Computed values

With rev-vdW-DF2, we obtain for Ir(MeCp)(cod) adsorbed on Ir(211) (cod: 1,5-cyclooctadiene) a d_min(Ir_ads-Ir_surf) of 2.66 Å, a nearest surface Ir distance from adsorbate C of 2.11 Å, a maximum C–C bond distance in the adsorbate of 1.55 Å and a longest Ir-C bond length in the adsorbate of 2.24 Å.